Simulation summary

With r2SCAN+rVV10, we obtain for a NbSe2 contact to 1L antimonene an unrelaxed work of adhesion of 0.320 J/m², a sheet-to-surface distance of 3.211 Å, a WF of the contact of 5.804 eV and a vacuum level with the sheet relative to that without it of -0.926 eV.